With PBEsol, we obtain for CoPt3Cu4 in C2/m a density of electronic states g(E) within roughly 0.2 eV on either side of the Fermi level of 0.746 states/eV per atom, a spin polarization near EF of -51.43 % and a largest atomic spin magnetic moment of 1.683 Bohr magnetons.